In-Zn-O in the amorphous phase (In:Zn at. ratio 1:3), Zn atom (bonded to 3 O; to 4 O without the defect; 3.38 Å from the defect) at an O vacancy holding two H (charge +2; as one H on metal and a hydroxyl; the missing O was bonded to 4 Zn; nearest metals Zn at 1.9 Å, Zn at 1.9 Å, Zn at 2.1 Å, Zn at 3.2 Å and Zn at 3.4 Å) by r²SCAN (remark: such values missed their lab check; a learned potential made the glass) → zinc-67 quadrupolar coupling C_Q 54.0 MHz, EFG asymmetry parameter η 0.33
Ga-Zn-O in the amorphous phase (Ga:Zn at. ratio 1:2), Zn atom (with a share of the trapped electrons; neighbours O at 1.94, 2.08 and 2.15 Å; nearest metal Zn at 2.46 Å; 4.96 Å from the defect) at interstitial H (charge -1; as a hydroxyl; nearest metals Zn at 2.4 Å, Zn at 2.4 Å, Zn at 2.7 Å, Zn at 2.9 Å and Ga at 3.3 Å) by r²SCAN (remark: such values missed their lab check; a learned potential made the glass; metals trap two of the electrons, and in HSE06 such forms are almost never as stable as charge +1; includes a lasting rearrangement of the glass) → zinc-67 quadrupolar coupling C_Q -23.5 MHz, EFG asymmetry parameter η 0.73
In-Zn-O in the amorphous phase (In:Zn at. ratio 1:5), Zn atom (bonded to 4 O; 2.61 Å from the defect) at interstitial H (charge -1; as H on metal; nearest metals Zn at 1.6 Å, Zn at 1.6 Å, Zn at 2.6 Å, Zn at 2.7 Å and Zn at 2.9 Å) by HSE06 on r2SCAN geometries (remark: such values missed their lab check; a learned potential made the glass; the structure isn't a minimum in HSE06; usually not the lowest form at this charge; includes a lasting rearrangement of the glass) → zinc-67 quadrupolar coupling C_Q 19.7 MHz
Ga-Zn-O in the amorphous phase (Ga:Zn at. ratio 1:1), Zn atom (bonded to 5 O at 1.91 to 2.28 Å), melt-quench model no. 6, without defects by r²SCAN (remark: such values missed their lab check; a learned potential made the glass; the sign means little, as η is near 1) → zinc-67 quadrupolar coupling C_Q 13.2 MHz, EFG asymmetry parameter η 0.92